[r2SCAN meta-GGA] MgRhIn2 (space group Cmcm): formation enthalpy = -0.40 eV/atom
[HSE06 hybrid DFT] Ti3ZnC (space group R-3m): computed band-gap energy = 0.00 eV
[OFR2] Sc2PdAg (space group P4/mmm), neutral Sc-on-Ag antisite, 32-atom cell, from the pure elements (remark: doubtful: it includes the strain energy of another functional's geometry): formation enthalpy = 1.16 eV
[optB88-vdW] Cr2Ga2Se5S (space group Cm): maximum site-projected spin moment = 2.954 Bohr magnetons